Computed values

When Ge on Bi's site in rhombohedral Bi2Se3 (R-3m) is calculated with DD-RSH-CAM (remark: spin-orbit coupling matters here, and is left out; this method missed its lab check), the (+1/-1) transition level above the valence band is 0.28 eV and the (+1/-1) transition level below the conduction band is 0.46 eV.

We ran DD-r2SCAN on the Va$_\text{Se}$ defect in zinc-blende ZnSe (in its lowest form at each charge) (remark: not checked against measurements) and found that its (+2/0) transition level above the valence band is 1.62 eV, its pressure coefficient of the energy separation from the VBM up to the (+2/0) level is -149 meV/GPa and its pressure coefficient of the depth of the (+2/0) charge transition level below the conduction band edge is 219 meV/GPa.

We ran G0W0 from r2SCAN + r2SCAN relaxation energies on the Au$_\text{Hf}$ defect in ordered Hf$_{0.5}$Zr$_{0.5}$O$_{2}$ (P2$_{1}$) (an ordered alloy) (remark: spin-orbit coupling matters here, and is left out; less sure for a partly filled d or f shell; the host's gap may be too narrow; not converged with the cell's size; not checked against measurements) and found that its (+1/0) donor level above the valence band is 1.27 eV, its (0/-1) acceptor level above the valence band is 1.43 eV, its (-1/-2) double acceptor level above the valence band is 2.94 eV and its (-2/-3) triple acceptor level above the valence band is 3.17 eV.

When the B$_\text{Be}$–Li$_\text{Be}$ center in bromellite (BeO) (in its lowest form at each charge) is calculated with DD-r2SCAN (remark: the pair may not be bound; its two charges lie on unlike sites or axes; not checked against measurements), the (0/-2) transition level above the valence band is 9.37 eV, the pressure coefficient of the energy separation from the VBM up to the (0/-2) level is 29 meV/GPa and the pressure coefficient of the depth of the (0/-2) charge transition level below the conduction band edge is 21 meV/GPa.

When the Ta$_\text{Al}$ defect in alpha-Al$_{2}$O$_{3}$ (R$\bar{3}$c) (net spin 1 μB at charge -3 and 0 μB at charge -4, in a metastable form at charge -4) is calculated with HISS (remark: one charge is never the lowest (negative U); this method missed its lab check), the (-3/-4) transition level above the valence band is 8.89 eV and the (-3/-4) transition level below the conduction band is 0.55 eV.

When the Sb$_\text{B}$ defect in cubic BAs (in its lowest form at each charge) is calculated with DD-r2SCAN (remark: not checked against measurements), the (+1/0) donor level above the valence band is 1.33 eV, the pressure coefficient of the energy separation from the VBM up to the (+1/0) level is -3 meV/GPa and the pressure coefficient of the depth of the (+1/0) charge transition level below the conduction band edge is -3 meV/GPa.

We ran DD-r2SCAN on the In$_\text{P}$ defect in zinc-blende InP (F$\bar{4}$3m) (in its lowest form at each charge) (remark: the spin is unsure) and found that its (+1/0) donor level above the valence band is 0.73 eV, its pressure coefficient of the energy separation from the VBM up to the (+1/0) level is -10 meV/GPa and its pressure coefficient of the depth of the (+1/0) charge transition level below the conduction band edge is 97 meV/GPa.

When the Al$_\text{Ga}$–Be$_\text{Ga}$ center in wurtzite GaN (net spin 1 μB at charge 0 and 0 μB at charge -1) is calculated with DD-r2SCAN, the (0/-1) acceptor level above the valence band is 0.75 eV and the (0/-1) acceptor level below the conduction band is 2.94 eV.

We ran hybrid DFT (HSE06) on the Pb$_\text{Mo}$ defect in 2H-MoTe$_{2}$ (P6$_{3}$/mmc) (remark: spin-orbit coupling matters here, and is left out; a charge may not be stable) and found that its (-1/-2) double acceptor level above the valence band is 1.13 eV and its (-1/-2) double acceptor level below the conduction band is 0.07 eV.

When the Mg$_\text{Hf}$–Va$_\text{O}$ center in baddeleyite-type HfO$_{2}$ (on the O site with 4 Hf neighbours at a mean 2.20 Å, net spin 1 μB at charge -1 and 0 μB at charge -2, in a metastable form at charge -1) is calculated with hybrid DFT (HSE06), the (-1/-2) double acceptor level above the valence band is 4.32 eV and the (-1/-2) double acceptor level below the conduction band is 1.40 eV.

We ran hybrid DFT (HSE06) on the Ba$_\text{B}$ defect in zinc-blende BP (F$\bar{4}$3m) (remark: not converged with the cell's size; not checked against measurements) and found that its (+1/0) donor level above the valence band is 0.52 eV and its (+1/0) donor level below the conduction band is 1.44 eV.

When the Al$_\text{Si}$–F$_\text{C}$ center in 4H-SiC (in its lowest form at each charge) is calculated with DD-r2SCAN (remark: not checked against measurements), the (+2/0) transition level above the valence band is 1.59 eV, the pressure coefficient of the energy separation from the VBM up to the (+2/0) level is 2 meV/GPa and the pressure coefficient of the depth of the (+2/0) charge transition level below the conduction band edge is 1 meV/GPa.

When the H$_\text{i}$ defect in 3C-GaP (net spin 1 μB at charge 0 and 0 μB at charge -1, in a metastable form at charge 0) is calculated with DFT (r2SCAN) (remark: one charge is never the lowest (negative U); this method missed its lab check), the (0/-1) acceptor level above the valence band is 0.48 eV and the (0/-1) acceptor level below the conduction band is 1.37 eV.

When the Zr$_\text{Y}$–Zr$_\text{Y}$ center in cubic Y$_{2}$O$_{3}$ (Ia$\bar{3}$) (in its lowest form at each charge) is calculated with DD-r2SCAN (remark: the pair may not be bound; not checked against measurements), the (+2/0) transition level above the valence band is 5.63 eV, the pressure coefficient of the energy separation from the VBM up to the (+2/0) level is 14 meV/GPa and the pressure coefficient of the depth of the (+2/0) charge transition level below the conduction band edge is 16 meV/GPa.

We ran DD-RSH-CAM on the Pd$_\text{Ba}$ defect in tetragonal BaTiO$_{3}$ (P4mm) (remark: the perfect host is probably unstable at 0 K; less sure for a partly filled d or f shell) and found that its (+2/+1) double donor level above the valence band is 0.58 eV, its (+2/+1) double donor level below the conduction band is 3.74 eV, its (+1/0) donor level above the valence band is 1.36 eV, its (+1/0) donor level below the conduction band is 2.96 eV, its (0/-1) acceptor level above the valence band is 3.10 eV and its (0/-1) acceptor level below the conduction band is 1.21 eV.

When amorphous GeSe$_{2}$ with one added Rh atom (mean over cells' lowest sites) is calculated with HSE06 on r2SCAN geometries (remark: not checked against measurements; a learned potential made the glass; the guest binds to a flaw of the glass in some cells; an electronic state is unsure), the (+1/0) donor level above the valence band is 0.91 eV and the (0/-1) acceptor level above the valence band is 1.04 eV.

When the S$_\text{O}$ defect in MgAl$_{2}$O$_{4}$ spinel (Fd$\bar{3}$m) is calculated with r2SCAN with HSE06 band edges (remark: an unsure finite-size correction; the host's gap may be too narrow), the (+4/+2) transition level above the valence band is 1.18 eV and the (+4/+2) transition level below the conduction band is 6.00 eV.

When Pt on Si's site next to S on Si's site in diamond cubic Si (Fd-3m) (net spin 1 μB at charge +1 and 2 μB at charge 0) is calculated with DFT (r2SCAN) (remark: the spin is unsure; this method missed its lab check), the (+1/0) donor level above the valence band is 0.48 eV and the (+1/0) donor level below the conduction band is 0.29 eV.

When the Ru$_\text{i}$ defect in cubic ordered Mg$_{0.25}$Zn$_{0.75}$Se (P$\bar{4}$3m) (an ordered alloy) is calculated with G0W0 from r2SCAN + r2SCAN relaxation energies (remark: a lower state may be missing; less sure for a partly filled d or f shell; the host's gap may be too narrow; not converged with the cell's size; not checked against measurements), the (+2/+1) double donor level above the valence band is 1.38 eV.

When the W$_\text{i}$ defect in rutile MgF$_{2}$ (P4$_{2}$/mnm) is calculated with hybrid DFT (HSE06) (remark: a lower state may be missing; spin-orbit coupling matters here, and is left out; less sure for a partly filled d or f shell; the host's gap may be too narrow; this method missed its lab check), the (+4/+3) transition level above the valence band is 2.45 eV, the (+4/+3) transition level below the conduction band is 7.01 eV, the (+1/0) donor level above the valence band is 7.51 eV, the (+1/0) donor level below the conduction band is 1.95 eV, the (0/-1) acceptor level above the valence band is 8.18 eV and the (0/-1) acceptor level below the conduction band is 1.29 eV.

We ran DD-RSH-CAM on the Ir$_\text{Cd}$ defect in zinc-blende CdTe (remark: spin-orbit coupling matters here, and is left out; less sure for a partly filled d or f shell; a charge may not be stable) and found that its (+2/0) transition level above the valence band is 0.19 eV and its (+2/0) transition level below the conduction band is 1.78 eV.

We ran PBEsol on r2SCAN geometries on an extra Ru atom in amorphous As2Se3 (mean over cells' lowest sites) (remark: not checked against measurements; a learned potential made the glass; the guest binds to a flaw of the glass in some cells; this method may prefer other sites; charge or spin leaves the guest in some cells) and found that its (0/-1) acceptor level above the valence band is 0.71 eV.

When the Hf$_\text{Si}$–Va$_\text{N}$ center in β-Si$_{3}$N$_{4}$ (on the N site with 3 Si neighbours at a mean 1.74 Å, net spin 1 μB at charge -2 and 0 μB at charge -3) is calculated with hybrid DFT (HSE06), the (-2/-3) triple acceptor level above the valence band is 5.47 eV and the (-2/-3) triple acceptor level below the conduction band is 0.29 eV.

When the Al$_\text{Si}$–Va$_\text{N}$ center in sinoite (Si$_{2}$N$_{2}$O) (in its lowest form at each charge) is calculated with DFT (r2SCAN) (remark: the pair may not be bound; its two charges lie on unlike sites or axes; not checked against measurements), the (-1/-2) double acceptor level above the valence band is 4.15 eV, the pressure coefficient of the energy separation from the VBM up to the (-1/-2) level is 37 meV/GPa and the pressure coefficient of the depth of the (-1/-2) charge transition level below the conduction band edge is 30 meV/GPa.